Simulation summary

Task: estimate the transition-state theory on r2SCAN+rVV10 result for trimethylaluminium adsorbed on a full inhibitor layer of butanethiol (bound by BuSH → C4H9S* + ½ H2; 5.7 per nm²) on clean ruthenium (0001) surface (10 Pa gas pressure, 1.57 nm² cell) (remark: not checked against measurements; with estimated vibrations).
Answer: log10 of the equilibrium fractional coverage by the intact molecule, ignoring reactions (250 °C) -8.2

Task: estimate the transition-state theory on optB88-vdW//r2SCAN+rVV10 result for tetrakis(tert-butoxo)hafnium adsorbed on a full inhibitor layer of butanethiol (bound by BuSH → C4H9* + S* + ½ H2; 2.7 per nm²) on bare W(110) (1.48 nm² cell, gas at 10 Pa) (remark: not checked against measurements; the inhibitors move aside, over an unknown barrier; with estimated vibrations).
Answer: log10 of the equilibrium fractional coverage by the intact molecule, ignoring reactions (250 °C) -5.4

Q: What does transition-state theory on r2SCAN+rVV10 give for methoxo(methyl)bis(methylcyclopentadienyl)hafnium adsorbed on amorphous SiO2 with 4.1 OH/nm² (10 Pa gas pressure, 1.45 nm² cell) (remark: not checked against measurements; one patch of a glass that a learned potential made; the reference surface relaxed to a lower form; the slab has a lower form)?
A: The log10 of the equilibrium fractional coverage by the intact molecule, ignoring reactions (250 °C) is -1.9.

Task: estimate the transition-state theory on optB88-vdW//r2SCAN+rVV10 result for bis(ethylcyclopentadienyl)ruthenium adsorbed on a full inhibitor layer of butylamine (bound by BuNH2 → C4H10N* + ½ H2; 5.6 per nm²), less one molecule per cell, on bare TiN(100) slab (10 Pa gas pressure, 1.78 nm² cell) (remark: not checked against measurements; with estimated vibrations).
Answer: log10 of the equilibrium fractional coverage by the intact molecule, ignoring reactions (250 °C) -4.3

Q: What does transition-state theory on rev-vdW-DF2//r2SCAN+rVV10 give for HfCl4 adsorbed on a full inhibitor layer of benzoic acid (bound by PhCOOH + NH2* → C7H5O2* + NH3; 4.3 per nm²), less one molecule per cell, on a-Si3N4 with 4.3 NH2/nm² and 4.3 NH/nm² (10 Pa gas pressure, 1.16 nm² cell) (remark: not checked against measurements; one patch of a glass that a learned potential made; the slab has a lower form; with estimated vibrations)?
A: The log10 of the equilibrium fractional coverage by the intact molecule, ignoring reactions (250 °C) is -8.5.

Task: estimate the transition-state theory on r2SCAN+rVV10 result for MoOCl4 adsorbed on a full inhibitor layer of acetic acid (bound by AcOH + OH* → C2H3O2* + H2O; 5.4 per nm²) on amorphous Al2O3 with 7.2 OH/nm² (10 Pa gas pressure, 1.11 nm² cell) (remark: not checked against measurements; one patch of a glass that a learned potential made; the reference layer relaxed to a lower form; the slab has a lower form; with estimated vibrations).
Answer: log10 of the equilibrium fractional coverage by the intact molecule, ignoring reactions (400 °C) -6.2

Task: estimate the transition-state theory on optB88-vdW//r2SCAN+rVV10 result for GaCl3 adsorbed on a full inhibitor layer of butanethiol (bound by BuSH → C4H9S* + ½ H2; 5.9 per nm²) on clean molybdenum (110) surface (10 Pa gas pressure, 1.54 nm² cell) (remark: not checked against measurements; with estimated vibrations).
Answer: log10 of the equilibrium fractional coverage by the intact molecule, ignoring reactions (250 °C) -8.3

Q: What does transition-state theory on optB88-vdW//r2SCAN+rVV10 give for MoCl5 adsorbed on a full inhibitor layer of (dimethylamino)trimethylsilane (bound by SiMe3(NMe2) + H* → SiC3H9* + C2H7N; 3.9 per nm²), less one molecule per cell, on amorphous Ta2O5 with 4.7 OH per nm² (1.27 nm² cell, gas at 10 Pa) (remark: not checked against measurements; one patch of a glass that a learned potential made; the slab has a lower form; with estimated vibrations)?
A: The log10 of the equilibrium fractional coverage by the intact molecule, ignoring reactions (400 °C) is -8.5.

Task: estimate the transition-state theory on optB88-vdW//r2SCAN+rVV10 result for H2O adsorbed on a full inhibitor layer of (diethylamino)trimethylsilane (bound by SiMe3(NEt2) + H* → SiC3H9* + C4H11N; 2.5 per nm²) on amorphous HfO2 with 6.7 OH/nm² (10 Pa gas pressure, 1.19 nm² cell) (remark: r2SCAN+rVV10 missed its lab check on layers' densities and losses; one patch of a glass that a learned potential made).
Answer: log10 of the equilibrium fractional coverage by the intact molecule, ignoring reactions (250 °C) -4.3

Q: What does transition-state theory on rev-vdW-DF2//r2SCAN+rVV10 give for dicarbonyl(methylcyclopentadienyl)(nitrosyl)molybdenum adsorbed on amorphous TiO2 with 4.1 OH per nm² (1.46 nm² cell, gas at 10 Pa) (remark: not checked against measurements; one patch of a glass that a learned potential made)?
A: The log10 of the equilibrium fractional coverage by the intact molecule, ignoring reactions (250 °C) is -7.4.

Task: estimate the transition-state theory on rev-vdW-DF2//r2SCAN+rVV10 result for tetrakis(dimethylamido)hafnium adsorbed on a full inhibitor layer of 1,3-dimethylimidazol-2-ylidene (bound by IMe → C5H7N2* + ½ H2; 3.4 per nm²) on clean copper (111) surface (10 Pa gas pressure, 1.48 nm² cell) (remark: not checked against measurements; with estimated vibrations).
Answer: log10 of the equilibrium fractional coverage by the intact molecule, ignoring reactions (250 °C) -10.2

Q: What does transition-state theory on optB88-vdW//r2SCAN+rVV10 give for HfCl4 adsorbed on a full inhibitor layer of bis(dimethylamino)dimethylsilane (bound by SiMe2(NMe2)2 + H* → SiC4H12N* + C2H7N; 2.3 per nm²) on hydroxylated monoclinic ZrO2(-111), with 4.5 bridging OH per nm² (1.33 nm² cell, gas at 10 Pa) (remark: not checked against measurements; the reference layer relaxed to a lower form; with estimated vibrations)?
A: The log10 of the equilibrium fractional coverage by the intact molecule, ignoring reactions (250 °C) is -9.0.